BaGa2Sb2 (Pnma), (100) surface, ending in Sb over Ga, from the bulk band edges by HSE06 hybrid DFT → VBM depth below vacuum 4.7 eV
V<sub>4</sub>OF<sub>11</sub>(010) surface (P1), terminated by 2 F, with V<sub>2</sub>F<sub>2</sub> beneath, from the bulk band edges by HSE06 hybrid DFT → VBM depth below vacuum 8.4 eV